Calculated properties

Compound & Space group & Case & Functional & Remark & Result \\
\hline
MgZn2S2Te & Imm2 & -1.6% uniaxial strain along [100] & DFT (PBEsol) & without LO-TO splitting & highest Γ-point phonon frequency 346 cm^-1 \\
NaCaAt3 & P63/mmc & - & DFT (PBEsol) & - & reciprocal of the direction-averaged inverse hole effective mass 0.768 m₀ \\
In2Al3AsP4 & R3m & - & DFT (PBEsol) & - & wavenumber of the lowest-lying optical phonon at the Brillouin zone centre (negative if imaginary) 41.80 cm^-1 \\
Sr3SSe2 & P-3m1 & - & PET-OMAD-S (machine-learned potential) & - & second-order elastic constant C44 37.70 GPa; Poisson's ratio νH in the Hill approximation 0.248; polycrystalline P-wave velocity 4.448 km s⁻¹; transverse wave speed cT in a polycrystalline solid 2.575 km s⁻¹; θD^el 278.0 K \\
Ba2ZrTiO6 & Fm-3m & - & rigid-ion Morse (force field) & - & volume per atom 14 Å3/atom \\
Y4Sc2WO12 & P1 & - & r2SCAN meta-GGA & - & heat of formation -3.6 eV atom⁻¹ \\
CuAlSiSe4 & I-4 & - & HSE12 & - & wavenumber of the lowest-lying optical phonon at the Brillouin zone centre (negative if imaginary) 74.33 cm^-1 \\
GaAl5P3Sb3 & Pmm2 & - & PET-OMAD-S (machine-learned potential) & - & heat of formation -0.3 eV atom⁻¹ \\
CaZrN2 & R-3m & at 12 GPa & r2SCAN meta-GGA & - & wavenumber of the lowest-lying optical phonon at the Brillouin zone centre (negative if imaginary) 169.9 cm^-1 \\
NbOsAs & F-43m & - & HSE06 hybrid DFT & - & calculated minimum direct band gap 2.250 eV; reciprocal of the direction-averaged inverse hole effective mass 0.464 m₀; G_VRH 86.14 GPa; E_VRH 229.1 GPa; second-order elastic constant C11 318.8 GPa; second-order elastic constant C12 177.2 GPa \\
Cd2SeTe & P3m1 & - & Stillinger-Weber (force field) & - & volume per atom 31 Å3/atom \\
Zr3S4Te2 & P3m1 & -3% biaxial strain in the (0001) plane & r²SCAN+D3(BJ) & - & volume per atom 24 Å3/atom \\
CsRbAuF6 & Cm & +3% biaxial strain in the (010) plane & DFT (PBEsol) & - & strain energy 3.104 meV atom⁻¹; avg. in-plane stress (+ = tension) 0.807 GPa \\
SrPdF6 & Fm-3m & +2% biaxial strain in the (001) plane & HSE06 hybrid DFT & without LO-TO splitting & highest Γ-point phonon frequency 620 cm^-1 \\
LaIrAsO & P4/nmm & - & HISS+SOC & - & calculated band gap 0.0 eV \\
rhombohedral perovskite BiAlO3 & - & - & DFT (PBEsol) & without LO-TO splitting & highest Γ-point phonon frequency 720 cm^-1 \\
MoSi2-type Ti2Pd & I4/mmm & -4.5% biaxial strain in the (100) plane & DFT-LDA & without LO-TO splitting & highest Γ-point phonon frequency 328 cm^-1 \\
CuAl3Sb2Te2 & P-4m2 & - & PET-OMAD-S (machine-learned potential) & - & second-order elastic constant C44 34.46 GPa; Poisson's ratio νH in the Hill approximation 0.287; polycrystalline P-wave velocity 4.323 km s⁻¹; transverse wave speed cT in a polycrystalline solid 2.362 km s⁻¹; θD^el 258.2 K \\
ZnHfN2 & P3m1 & at 5 GPa & DFT (PBEsol) & - & volume per atom 12 Å3/atom \\
CdLiVO4 & Cmcm & at 5 GPa & PBE0-1/3 & - & calculated band gap 6.1 eV \\
LaPdZnGe2 & I-4m2 & +1% biaxial strain in the (110) plane & HSE06 hybrid DFT & - & mean density of states in a window of roughly ±0.2 eV centred on EF 0.188 states/eV per atom; strain energy 2.012 meV atom⁻¹; avg. in-plane stress (+ = tension) 1.716 GPa \\
CaGaAlSe2S2 & P21 & - & r²SCAN+rVV10 & - & heat of formation -1.4 eV atom⁻¹ \\
MgIrZn2 & I4/mmm & - & HSE06 hybrid DFT & - & wavenumber of the lowest-lying optical phonon at the Brillouin zone centre (negative if imaginary) 119.6 cm^-1 \\
2H-NbSe2 & P63/mmc & - & rVV10 & - & wavenumber of the lowest-lying optical phonon at the Brillouin zone centre (negative if imaginary) 16.30 cm^-1 \\